Computed values

r2SCAN predicts that Fe2Ni2ZnB4 (#71) has a formation energy of -0.21 eV/atom.
PBE gives ordered MnBr0.5Cl1.5 (#164) a volume of 23.1 Å³/atom.